First-principles data

We ran PET-OMat-S (machine-learned potential) on Rh2Co4Pt in R3m and found that its single-crystal elastic constant C44 is 82.93 GPa, its ν (Hill average) is 0.287, its longitudinal acoustic velocity (polycrystalline average) is 5.379 km/s, its polycrystalline shear wave velocity is 2.942 km/s and its Θ_D (elastic) is 417.9 K.

We ran PBEsol on the point defect Nb_Ta⁰ in TaNb4Ge3 in C2/c, no. 15 (32-atom supercell, referenced to the pure elements) and found that its formation energy is -0.2 eV.

When TiW in R3, no. 146 is calculated with HSE12s, the DOS near E_F (about ±0.4 eV) is 0.637 states/eV per atom.

We ran WC on a SrCaNi3(11-20) slab in P3m1, no. 156 (6.0 Å thick) and found that its calculated band gap is 0.0 eV.

When Sr2Rh5Zn5 in Pmmm is calculated with r2SCAN+D3(BJ)-ATM+SOC, the DOS near E_F (about ±0.4 eV) is 0.567 states/eV per atom.

We ran HSE06 on Li substituting for Cu (next to 4 Ag and 8 Al) in AgCu3Al12 in Fmmm (1 in 6) and found that its DOS near E_F (about ±0.4 eV) is 0.254 states/eV per atom.

When Mn substituting for Rh in L12 TaRh3 in Pm-3m (1 in 24) is calculated with HSEsol, the DOS near E_F (about ±0.4 eV) is 0.362 states/eV per atom, the spin polarisation in the vicinity of the Fermi level is 8.31 %, the net spin magnetisation per cell is 3.145 μB and the largest on-site spin moment is 4.052 μB.

When the point defect Pt_Rh⁰ in Y5Rh2Pt in Fmmm, no. 69 (calculated in a cell of 32 atoms) is calculated with HSE06, the DOS near E_F (about ±0.4 eV) is 0.648 states/eV per atom.

When Zr4FeNi in I422, no. 97 is calculated with PBEsol, the DOS near E_F (about ±0.4 eV) is 1.212 states/eV per atom.

We ran r²SCAN on the (11-20) surface of Co2NiCu3 in P3m1 (6.2 Å film) and found that its DOS near E_F (about ±0.2 eV) is 0.633 states/eV per atom, its spin polarisation in the vicinity of the Fermi level is -52.14 % and its largest on-site spin moment is 2.157 μB.

When a Rb2VCl4Br2(100) slab in I4/mmm, no. 139 (10.6 Å thick) is calculated with r²SCAN, the total magnetic moment per atom is 0.1 μB/atom.

We ran HSE06 on the (100) surface of Na2TlPS4 in I-42m (3.5 Å film) and found that its VBM depth below vacuum is 6.1 eV.